ωB97M-V/SMD//B3LYP-D4 gives the aqueous cleavage of the Si-Si bond of SiH3-SiH3 (a cluster model of silicon) by HF with acetic acid (explicit solvation by 3 extra waters, 1 molar etchant in preassociated form, direct channel, not via an adduct) (remark: this method missed its lab check) a maximum Gibbs energy rise from the reactants or any minimum to a later transition state at 25 °C of 103.1 kJ/mol and a log10 of the pseudo-first-order Eyring rate constant per bond in s⁻¹ at 25 °C and 1 mol/L preassociated etchant of -5.3.
transition-state theory on optB88-vdW//r2SCAN+rVV10 predicts that methoxo(methyl)bis(methylcyclopentadienyl)hafnium adsorbed on amorphous Al<sub>2</sub>O<sub>3</sub> film surface with an areal OH density of 7.2/nm² (cell footprint 2.22 nm², gas pressure set to 10 Pa) (remark: not checked against measurements; includes a rearrangement of the surface; one patch of a glass that a learned potential made; the slab has a lower form) has a log₁₀ of the equilibrium fractional surface coverage of the undissociated molecule at 250 °C, reactions excluded of -5.3.
r²SCAN gives a Ga atom (bonded to 4 O; 3.20 Å from the defect) at an O vacancy holding one H (charge +1; as H on metal; the missing O was bonded to 1 In, 2 Ga and 1 Zn; nearest metals Ga at 1.8 Å, Zn at 1.9 Å, In at 2.6 Å, Ga at 2.9 Å and Ga at 3.3 Å) in a-InGaZnO (In:Ga:Zn = 1:3:6) (remark: such values missed their lab check; a learned potential made the glass; includes a lasting rearrangement of the glass) a ⁷¹Ga quadrupolar coupling constant C_Q of -20.4 MHz and a quadrupole asymmetry parameter η of 0.58.
DFT-LDA gives (La, Al) co-substituted perovskite SrTiO<sub>3</sub> (1 La on Sr sites and 1 Al on Ti sites per 4 formula units) (lowest arrangement found, (111) film clamped to the lattice of SrRuO3, space group P1, pseudocubic axes a ≤ b ≤ c, single domain at 0 K and fixed strain) (remark: the same calculation in r2SCAN+rVV10 missed its lab check; functionals disagree on how polar it is; for one orientation of the dopants; the cell is polar, so this may be a frozen ferroelectric's response; omits the quantum motion that keeps real SrTiO3 non-polar) an average static permittivity ⟨ε<sub>s</sub>⟩ of 114, a static dielectric constant ε<sub>s</sub> normal to the film plane of 107, a zero-frequency relative permittivity along a of 102, a static κ along the b axis of 179 and a zero-frequency relative permittivity for E ∥ c of 61.1.
harmonic transition-state theory on RPBE//rev-vdW-DF2 predicts that the reaction Ti(N(CH3)2)2Cl2* → Ti(CH3NCH2)(N(CH3)2)Cl2* + H* on Al-terminated γ-TiAl(110) has a 200 °C forward rate constant, log10(k/s⁻¹) of -0.6, a 300 °C forward rate constant, log10(k/s⁻¹) of 1.8, a 400 °C forward rate constant, log10(k/s⁻¹) of 3.6, a log₁₀(k_−1/s⁻¹), reverse step, per site with θ = 1 for each reacting adsorbate, T = 300 °C of 3.0 and a log10 γ at 300 °C, γ = reaction probability per gas-surface collision of -16.9.
HSE06 (relaxed in HSE06) + transition-state theory with r2SCAN prefactors predicts that H_i in a melt-quenched a-InGaZnO<sub>4</sub> model, dT/dt = -3 K/ps during the quench (site-averaged value) (remark: a learned potential made the glass; not checked against measurements; in r2SCAN it would probably ionise first at some sites) has a log10 of the hop rate (s⁻¹) for the lowest-barrier H jump between metal atoms, charge state -1, 100 °C of 3.7, a log10 of the hop rate (s⁻¹) for the lowest-barrier H jump between metal atoms, charge state -1, 250 °C of 6.4 and a log10 of the hop rate (s⁻¹) for the lowest-barrier H jump between metal atoms, charge state -1, 400 °C of 7.8.
r2SCAN on PBEsol geometries predicts that randomly distributed Ru vacancies in tetragonal Al<sub>3</sub>Ru<sub>2</sub> in I4/mmm, No. 139 (c = 3.0/100 per lattice site, or 8% relative to Ru sites only) has an approximate relative contribution of aluminum to the PDOS at E<sub>F</sub> of 10 % and an approximate relative contribution of ruthenium to the PDOS at E<sub>F</sub> of 90 %.
transition-state theory on r2SCAN+rVV10 gives the reaction Si-CH3 + HCl → Si-Cl + CH4 of one molecule with one Si-CH3 bond in organosilicate glass (SiCOH) with two methyl groups to three Si (modelled as Si27C18O45H54) (at one 1.85 Å bond picked for a low product, with the attacked Si bonded to 3 O and 1 C, and the leaving C to 3 H and 1 Si at angles of 111°, 111° and 111° to the bond) (remark: not checked against measurements; the glass is a bond-switching model; may be several orders of magnitude too high; no tunnelling or back reaction) a decadic logarithm of the rate coefficient in s⁻¹ for a molecule in the site neighbouring the bond at 25 °C of -21.3 and a log10 per-bond rate (s⁻¹, equilibrated with 1 bar of gas, 25 °C) of -24.3.
LDA on PBEsol geometries predicts that Al randomly substituted for Ca in cubic Al<sub>2</sub>Ca in Fd-3m, No. 227 (c = 5.9/100 per lattice site, or 18% relative to Ca sites only) has a N(E<sub>F</sub>) of 0.46 states/(eV atom).
r2SCAN-D4//ωB97X-D3(BJ) gives the gas-phase dissociative ionization e⁻ + PH2(OSiMe3) → PH2⁺ + OSiMe3 + 2 e⁻ (remark: not checked against measurements) a 0 K thermochemical limit for the reaction of 13.82 eV.
RPBE on rescaled rev-vdW-DF2 geometries predicts that interstitial H in the subsurface of Si-terminated tetragonal WSi<sub>2</sub>(112) (weakest-bound of 8 H_ads per cell (9.7 nm⁻²) taken to its lowest-energy site with depth between 2.15 and 4.3 Å, the rest remaining H_ads) (remark: the same calculation in rev-vdW-DF2 missed its lab check on pure metals) has an energy relative to adsorbed H of 1.45 eV.
HSE predicts that F_O in amorphous In-Ga-Zn-O (In:Ga:Zn = 4:2:3) (site-averaged, E<sub>F</sub> at the CBM, relative to ½F<sub>2</sub> and ½O<sub>2</sub>) (remark: a learned potential made the glass; not checked against measurements) has a ΔE<sub>f</sub> (charge +1) of -1.02 eV.
HSE06 ΔSCF on r2SCAN+rVV10 geometries gives a C atom (in C2H5S; bonded to 3 H and C) of reacted EtSH (split into C2H5S (on Zr) and H (on O)) on hydroxylated monoclinic ZrO2(-111), with 4.5 bridging OH per nm² (coverage 0.75 per nm²) (remark: its lab check passed, but had no case like this; other products may be lower) a binding energy E<sub>b</sub> of the carbon 1s level with respect to the vacuum level of the surface without adsorbates (calibrated to one measured line) of 289.30 eV.
ωB97M-V//ωB97X-D3(BJ) predicts that the product complex of the gas-phase ligand exchange Ir(hfac)(CO)2 + AlH3 → IrH(CO)2 + AlH2(hfac) (singlet; hfac: hexafluoroacetylacetonate) (remark: not checked against measurements) has a ΔH_298 with respect to the isolated reactants of -287.7 kJ/mol.
scalar-relativistic r2SCAN gives the I–Re pair (neutral atoms, isolated) (lowest-energy electronic solution found) a HOMO eigenvalue at an interatomic distance of 1.5 Å of -3.93 eV, a HOMO eigenvalue at an interatomic distance of 1.6 Å of -4.17 eV, a HOMO eigenvalue at an interatomic distance of 1.8 Å of -4.80 eV, a HOMO eigenvalue at an interatomic distance of 2 Å of -4.66 eV, a HOMO eigenvalue at an interatomic distance of 2.2 Å of -4.58 eV and a HOMO eigenvalue at an interatomic distance of 2.4 Å of -4.35 eV.
r2SCAN+rVV10 gives one NO molecule in fluorosilicate glass (SiOF) with 7% F (modelled as Si36F8O68) (at one cell's lowest site, centred 3.12 Å from the nearest atom of the undisturbed glass, closest contact N to O 2.91 Å, at rest) (remark: the glass is a bond-switching model; the search can miss sites where the gas takes an electron or reacts) a Bader charge q<sub>mol</sub> of the molecule of 0.00 e, a spin moment on the molecule normalized to the free-molecule value of 0.99, a molecular bond length of 1.165 Å, a greatest distance moved by any atom of the glass of 0.03 Å and a strain energy E<sub>strain</sub> of the host glass of 0.00 eV.